First-principles data

We ran r²SCAN+rVV10 on C<sub>18</sub>H<sub>5</sub>BO<sub>2</sub>NSClF<sub>10</sub>(110) (P-1, no. 2) and found that its surface energy is 0.12 J/m2. We ran r2SCAN on the (201) surface of Cd2Ge2AsP3 (C2) and found that its surface energy is 0.70 J/m2. When Hf<sub>2</sub>CoAs(100) (P2<sub>1</sub>/m, no. 11) is calculated with r2SCAN, the surface energy is 1.62 J/m2. We ran r2SCAN on the (01-11) surface of Fe5Ge (P-3m1) and found that its surface energy is 2.17 J/m2. We ran r2SCAN on MgCuAs(113) (P4/nmm, no. 129) and found that its surface energy is 0.76 J/m2. When the (01-13) surface of Mn4Fe2Ga3 (P-3m1) is calculated with r2SCAN, the surface energy is 1.46 J/m2. We ran r2SCAN on Na<sub>6</sub>MgCl<sub>8</sub> Suzuki phase(110) and found that its surface energy is 0.32 J/m2. When Ba<sub>3</sub>RuO<sub>6</sub>(11-3) (P2<sub>1</sub>/c, no. 14) is calculated with r2SCAN, the surface energy is 0.56 J/m2. We ran r2SCAN on Ta<sub>3</sub>AlC(001) (Cmcm, no. 63) and found that its surface energy is 2.56 J/m2. When MgPt<sub>2</sub>Si<sub>2</sub>(111) (P4/nmm, no. 129) is calculated with r2SCAN, the surface energy is 0.95 J/m2. We ran r2SCAN on the (100) surface of ZrTi2Ni (Cmcm) (no spin) and found that its surface energy is 2.11 J/m2. We ran r²SCAN+rVV10 on Tl<sub>3</sub>PmS<sub>3</sub>(10-1) (P2<sub>1</sub>/m, no. 11) and found that its surface energy is 0.29 J/m2. When the (101) surface of HfFeAl (Cmcm) is calculated with r2SCAN, the surface energy is 2.22 J/m2. When PbMgO<sub>3</sub>(11-23) (R3c, no. 161) is calculated with r2SCAN (remark: may be polar), the surface energy is 1.54 J/m2. We ran r2SCAN on MnIr<sub>2</sub>(131) (Cmcm, no. 63) and found that its surface energy is 2.39 J/m2. We ran r²SCAN+D4 on C<sub>2</sub>Te<sub>2</sub>F<sub>6</sub>(011) (P2<sub>1</sub>/c, no. 14) and found that its surface energy is 0.07 J/m2. When TiVGeC(10-11) (P-3m1, no. 164) is calculated with r2SCAN, the surface energy is 2.10 J/m2. We ran r2SCAN on Al<sub>5</sub>Si(010) (Cmmm, no. 65) and found that its surface energy is 0.94 J/m2. We ran r²SCAN+rVV10 on the (010) surface of PaCl5 (C2/c) and found that its surface energy is 0.10 J/m2. We ran r2SCAN on Sc<sub>2</sub>FeRh<sub>5</sub>B<sub>2</sub>(311) (P4/mbm, no. 127) and found that its surface energy is 2.23 J/m2. When Cu<sub>6</sub>ZnSi(110) (Fm-3m, no. 225) is calculated with r2SCAN, the surface energy is 1.55 J/m2. We ran r2SCAN on RbSc<sub>2</sub>F<sub>7</sub>(130) (Cmmm, no. 65) and found that its surface energy is 0.45 J/m2. When Ti<sub>2</sub>ZnIn(001) (P4/mmm, no. 123) is calculated with PBEsol, the surface energy is 1.96 J/m2. We ran r²SCAN+rVV10 on Na<sub>2</sub>PdS<sub>2</sub>(010) (Cmc2<sub>1</sub>, no. 36) and found that its surface energy is 0.70 J/m2.